Computed values

| formula | symmetry | system | method | remark | calculated bandgap energy [eV] |
|---|---|---|---|---|---|
| LiFeF4 | Cmmm | -0.8% uniaxial strain along [100] | r2SCANh | - | 3.70 |
| Ga3AlP3N | Pmm2 | - | r²SCAN | - | 0.28 |
| Ba3Sr3P3ICl2 | Cm | - | HSE | - | 2.17 |
| TiPd5Si4 | P4/mmm | on the lattice of TiRu5Si4 | HSE | - | 0.00 |
| Mg2Hg3SeTe4 | R3m | - | r2SCANh | - | 0.48 |
| CeCo2P2 | I4/mmm | - | GGA-PBEsol | - | 0.00 |
| Al3P2Sb | I-4m2 | -1% biaxial strain in the (001) plane | SOGGA | - | 0.66 |
| ordered Ge0.625Si0.375 | Cm | +1% biaxial strain in the (010) plane | B3LYP+SOC | doubtful: the k-points may have missed a band edge, or a crossing of bands | 1.34 |